First-principles data

ScGa2Al3N6 (P3m1) by DD-r2SCANH -> computed largest energy gap near the Fermi level 4.584 eV, computed energy of the lowest unoccupied state relative to the highest occupied state 4.584 eV